First-principles data

[r²SCAN] Ca4GaZn3 (R-3m): maximum ρλ over the transport axes = 11.4 ×10⁻¹⁶ Ω m²
[r²SCAN] CoGa2Ti (Cmcm): maximum ρλ over the transport axes = 22.3 ×10⁻¹⁶ Ω m²
[r²SCAN] B19 TiPd (Pmma): maximum ρλ over the transport axes = 12.6 ×10⁻¹⁶ Ω m²
[r²SCAN] Al2Cu3Sr (Cmcm): maximum ρλ over the transport axes = 21.1 ×10⁻¹⁶ Ω m²
[r²SCAN] GaIr2Sc3 (P4/mmm): maximum ρλ over the transport axes = 21.7 ×10⁻¹⁶ Ω m²
[r²SCAN] AgAu9Cu2 (P4/mmm): maximum ρλ over the transport axes = 10.7 ×10⁻¹⁶ Ω m²
[r²SCAN] Al2Au5Pd5 (C2/m): maximum ρλ over the transport axes = 15.0 ×10⁻¹⁶ Ω m²
[r²SCAN] Li2Sr3 (P42/mnm): maximum ρλ over the transport axes = 34.8 ×10⁻¹⁶ Ω m²
[r²SCAN] NbPtTa3 (P2_1/m): maximum ρλ over the transport axes = 18.4 ×10⁻¹⁶ Ω m²
[r²SCAN] In8IrSc2 (P4/mmm): maximum ρλ over the transport axes = 24.9 ×10⁻¹⁶ Ω m²
[r2SCAN+rVV10] As2La (Cmce): maximum ρλ over the transport axes = 494 ×10⁻¹⁶ Ω m²
[r²SCAN] IrSc2Zn16 (R3m): maximum ρλ over the transport axes = 22.5 ×10⁻¹⁶ Ω m²